Calculated properties

compound, symmetry, case, method, WF [eV]
LaPdIn2, -, "(001) film, about 11 Å thick", HISS, 3.98
NiGeP3(010) surface, Cc, 21.1 Å slab, DFT (PBEsol), 4.53
Pt2ZnGe2, -, "(11-20) film, about 9 Å thick (on the ordered crystal's own axes), with Ag for the outermost Pt", hybrid DFT (HSE06), 4.31
intermetallic Co2CuSn4(10-11) surface, R-3m, 3.5 Å slab, DFT (PBEsol), 4.31
barium gallium germanide (BaGa2Ge2), I4/mmm, "(100) facet, 8.9 Å slab", DFT (PBEsol), 3.87
titanium cobalt nickel silicide (Ti2Co2NiSi4), P-3m1, "(11-20) facet, 3.8 Å slab", DFT (r2SCAN), 4.18
Ru2CoCuAl2, P4/mmm, "(110) surface, 8.2 Å film", DFT (r2SCAN), 4.82
palladium telluride (Pd3Te2), Cmcm, "(110) facet, 11.1 Å slab", OFR2, 4.69